* Pb$_6$Se$_5$Te (No. 12): DFT (PBEsol) (remark: doubtful: the gap is so narrow that the bands may be inverted) m$_e$* 0.11 m0
* HfZrPtS6 (P3m1): rVV10 m$_e$* 0.65 m0
* Li2RhO2F (P-3m1): optB88-vdW m$_e$* 1.37 m0
* ordered Cs$_{0.5}$Rb$_{2.5}$AuC$_4$N$_4$ (No. 1): DFT (r2SCAN) (remark: doubtful: two programs disagree under PBEsol) m$_e$* 2.33 m0